Simulation summary

reaction Ru(Me-amd)2(CO)2* + O* → Ru(CH3NC(CH3)NCH2)(Me-amd)(CO)2* + OH* on Ru(0001) precovered with 7.5 O per nm², 1.59 nm² cell, Me-amd: N,N'-dimethylacetamidinate; rev-vdW-DF2; TS C···H distance (bond cleavage): 1.32 angstrom; d(H–O) at the transition state for the incipient bond: 1.37 angstrom; rigid-slab imaginary frequency at the first-order saddle point, given as a positive number: 1389 1/cm; Bader charge on the adsorbate in the transition state (net): -1.15 e; E_ZPE(TS) − E_ZPE(IS): -0.12 eV
surface reaction cyclo[CH(CH₃)CH₂CH₂CH₂CH₂](ads) → cyclo[C(CH₃)CH₂CH₂CH₂CH₂](ads) + H(ads) on Ir(100); rev-vdW-DF2; TS C···H distance (bond cleavage): 1.49 angstrom; rigid-slab imaginary frequency at the first-order saddle point, given as a positive number: 851 1/cm; Bader charge on the adsorbate in the transition state (net): 0.12 e; E_ZPE(TS) − E_ZPE(IS): -0.12 eV
Rh(CH₂CHCH₂)(CO)₂* → Rh(CH₂CHCH)(CO)₂* + H* on Rh(100); rev-vdW-DF2 (remark: it probably has a faster way to split); TS C···H distance (bond cleavage): 1.62 angstrom; rigid-slab imaginary frequency at the first-order saddle point, given as a positive number: 782 1/cm; Bader charge on the adsorbate in the transition state (net): -0.53 e; E_ZPE(TS) − E_ZPE(IS): -0.13 eV
dissociation of CH₃CH₂CH* into CH₃CH₂C* and H* on the Si-terminated HfSi(210) surface (lattice parameters b < c < a); rev-vdW-DF2; TS C···H distance (bond cleavage): 1.70 angstrom; rigid-slab imaginary frequency at the first-order saddle point, given as a positive number: 1017 1/cm; Bader charge on the adsorbate in the transition state (net): -1.47 e; E_ZPE(TS) − E_ZPE(IS): -0.15 eV
the reaction (Cp)* + O* → cyclo[CCHCHCHCH]* + OH* on Pt(111); rev-vdW-DF2; TS C···H distance (bond cleavage): 1.47 angstrom; d(H–O) at the transition state for the incipient bond: 1.24 angstrom; rigid-slab imaginary frequency at the first-order saddle point, given as a positive number: 1527 1/cm; Bader charge on the adsorbate in the transition state (net): -0.52 e; E_ZPE(TS) − E_ZPE(IS): -0.16 eV
dissociation of adsorbed cyclo[CH₂CH₂CH₂CH₂CH₂CH₂CHCH] into adsorbed cyclo[CH₂CH₂CH₂CHCH₂CH₂CHCH] and adsorbed H on the Al/Cu-terminated η2-CuAl(001) slab (axis convention b < c < a); rev-vdW-DF2; TS C···H distance (bond cleavage): 1.72 angstrom; rigid-slab imaginary frequency at the first-order saddle point, given as a positive number: 1080 1/cm; Bader charge on the adsorbate in the transition state (net): -0.65 e; E_ZPE(TS) − E_ZPE(IS): -0.17 eV
bond scission step Ni(CH₂CHCH₂)₂* → Ni(CH₂CHCH₂)(CH₂CHCH)* + H* on the Al/Ni-terminated (110) facet of NiAl decorated with Al adatoms at 12.8 nm⁻², surface cell area 0.94 nm²; rev-vdW-DF2 (remark: the surface itself rearranges); TS C···H distance (bond cleavage): 1.45 angstrom; rigid-slab imaginary frequency at the first-order saddle point, given as a positive number: 987 1/cm; Bader charge on the adsorbate in the transition state (net): -3.41 e; E_ZPE(TS) − E_ZPE(IS): -0.22 eV
reaction NiCp(NO)* → Ni(cyclo[CCHCHCHCH])(NO)* + H* on Ni-terminated δ-Ni2Si(100) (axes b < a < c) precovered with 15.3 Si per nm², surface cell area 1.05 nm²; rev-vdW-DF2 (remark: a lower path, on which other bonds change too, may exist); TS C···H distance (bond cleavage): 1.60 angstrom; rigid-slab imaginary frequency at the first-order saddle point, given as a positive number: 1124 1/cm; Bader charge on the adsorbate in the transition state (net): -2.76 e; E_ZPE(TS) − E_ZPE(IS): -0.20 eV
surface reaction CH₃CH(CH₂)CH₃* → CH₃C(CH₂)CH₃* + H* over θ-CuAl₂(101) (Al/Cu termination); rev-vdW-DF2; TS C···H distance (bond cleavage): 1.70 angstrom; rigid-slab imaginary frequency at the first-order saddle point, given as a positive number: 583 1/cm; Bader charge on the adsorbate in the transition state (net): -0.73 e; E_ZPE(TS) − E_ZPE(IS): -0.16 eV
reaction Co(Me-amd)2* → Co(CH3NC(CH2)NCH3)(Me-amd)* + H* on Si-terminated CoSi2(111) precovered with 5.4 CH3 per nm², 1.49 nm² cell, Me-amd: N,N'-dimethylacetamidinate; rev-vdW-DF2 (remark: the surface itself rearranges); TS C···H distance (bond cleavage): 1.53 angstrom; rigid-slab imaginary frequency at the first-order saddle point, given as a positive number: 1120 1/cm; Bader charge on the adsorbate in the transition state (net): -1.71 e; E_ZPE(TS) − E_ZPE(IS): -0.16 eV
reaction MoCp(CO)2(NO)* + O* → Mo(cyclo[CCHCHCHCH])(CO)2(NO)* + OH* on Mo(321) precovered with 10.8 O per nm², surface cell area 1.67 nm²; rev-vdW-DF2; TS C···H distance (bond cleavage): 1.61 angstrom; d(H–O) at the transition state for the incipient bond: 1.22 angstrom; rigid-slab imaginary frequency at the first-order saddle point, given as a positive number: 1463 1/cm; Bader charge on the adsorbate in the transition state (net): -3.76 e; E_ZPE(TS) − E_ZPE(IS): -0.19 eV
the reaction CH3N(C)CH2C(CH3)O* + O* → CH3N(C)CH2C(CH2)O* + OH* on Ni(111); rev-vdW-DF2 (remark: the barrier may be too low, as DFT didn't follow the whole path); TS C···H distance (bond cleavage): 1.48 angstrom; d(H–O) at the transition state for the incipient bond: 1.16 angstrom; rigid-slab imaginary frequency at the first-order saddle point, given as a positive number: 909 1/cm; Bader charge on the adsorbate in the transition state (net): -1.22 e; E_ZPE(TS) − E_ZPE(IS): -0.12 eV